First-principles data

* In2PAs (space group F-43m), ε_biax = -2.4% in the (001) plane, all other strains zero: DFT (PBEsol) energy relative to the unstrained cell 15.10 meV/atom, mean in-plane stress, positive in tension -3.685 GPa
* NiTi (space group P21/m), -1.5% biaxial strain in the (010) plane: PET-MAD-S 1.6 (machine-learned potential) energy relative to the unstrained cell 3.052 meV/atom, mean in-plane stress, positive in tension -2.451 GPa
* RbYCr2O6 (space group P4/mmm), -3.6% axial strain along [100] at fixed cross-section: MACE-MPA-0 (machine-learned potential) energy relative to the unstrained cell 11.39 meV/atom, uniaxial stress, positive in tension -9.136 GPa
* Ti2SO (space group Imm2), -1% uniaxial strain along [100]: MACE-MPA-0 (machine-learned potential) energy relative to the unstrained cell 0.933 meV/atom, uniaxial stress, positive in tension -2.225 GPa